Within r2SCAN meta-GGA, the (211) surface of Al₂VO₄ (aluminum vanadium oxide) (P4₁22) (remark: may be polar) is found to have a surface energy σ of 1.96 J/m2.
The (10-12) surface of C14 HfFe2 (P63/mmc) was studied in r2SCAN meta-GGA, where its surface energy σ equals 2.70 J/m2.
Within r2SCAN meta-GGA, the (010) surface of Ba2NiAs2 (Cmcm) (no spin) is found to have a surface energy σ of 0.48 J/m2.
Within r2SCAN meta-GGA, the (202̄1) surface of NiGa intermetallic (P6/mmm) (no spin) is found to have a surface energy σ of 1.71 J/m2.
The (0001) surface of Nb₃VN₄ (niobium vanadium nitride) (P6₃/mmc) was studied in r2SCAN meta-GGA, where its surface energy σ equals 2.49 J/m2.
The (112) surface of La₃MnN₅ (lanthanum manganese nitride) (I4/mcm) was studied in r2SCAN meta-GGA, where its surface energy σ equals 1.22 J/m2.
Within r2SCAN meta-GGA, the cubic CdF₂ (110) surface is found to have a surface energy σ of 0.62 J/m2.
The (100) surface of FeGa₂Ge (iron gallium germanide) (P4₂nm) (no spin) was studied in r2SCAN meta-GGA, where its surface energy σ equals 1.24 J/m2.
the Heusler Co₂MnSb (311) surface (Fm3̄m) was studied in r2SCAN meta-GGA, where its surface energy σ equals 1.86 J/m2.
Within r2SCAN meta-GGA, the (11-23) surface of CoTcO3 (R3c) (remark: may be polar) is found to have a surface energy σ of 1.58 J/m2.
Within r2SCAN meta-GGA, the (010) surface of Mn₃Co intermetallic (Cmcm) is found to have a surface energy σ of 1.88 J/m2.
The (001) surface of MoNi intermetallic (P4/nmm) (no spin) was studied in r2SCAN meta-GGA, where its surface energy σ equals 2.41 J/m2.
The (011) surface of GeO2 (P21/c) was studied in r2SCAN meta-GGA, where its surface energy σ equals 1.31 J/m2.
The (211) surface of HgSnAs₂ (mercury tin arsenide) (I4̄2d) was studied in r2SCAN+rVV10, where its surface energy σ equals 0.58 J/m2.
Within r2SCAN+D4, the Nb₂WO₅I₆ (401) surface (C2) is found to have a surface energy σ of 0.17 J/m2.
The (310) surface of Pd₃TiS₄ (palladium titanium sulfide) (Pm3̄n) was studied in GGA-PBEsol (remark: perhaps lowered by a distortion), where its surface energy σ equals 0.38 J/m2.
Within r2SCAN meta-GGA, the Y₂SbTe₂ (110) surface (Ibam) is found to have a surface energy σ of 0.59 J/m2.
Within r2SCAN meta-GGA, the (108) surface of Mn₂Ga₃ intermetallic (P4/mmm) (remark: perhaps lowered by a distortion) is found to have a surface energy σ of 1.28 J/m2.
The (213̄0) surface of BiMnO₃ (bismuth manganese oxide) (P6₃cm) was studied in r2SCAN+rVV10, where its surface energy σ equals 0.51 J/m2.
The (111) surface of VPt3 (Pm-3m) was studied in DFT-LDA, where its surface energy σ equals 2.14 J/m2.
The (112̄3) surface of MnPdF₄ (manganese palladium fluoride) (R3̄) was studied in r2SCAN+U (remark: may be polar), where its surface energy σ equals 0.75 J/m2.
the chalcopyrite ZnSnSb₂ (111) surface was studied in r2SCAN+rVV10 (remark: may be polar), where its surface energy σ equals 0.70 J/m2.
The (111) surface of HfN₂ (hafnium nitride) (I4/mcm) was studied in r2SCAN meta-GGA, where its surface energy σ equals 1.74 J/m2.
The (112̄1) surface of Ca₃Si₄ (calcium silicide) (P6₃/m) was studied in r2SCAN meta-GGA (remark: may be polar), where its surface energy σ equals 0.95 J/m2.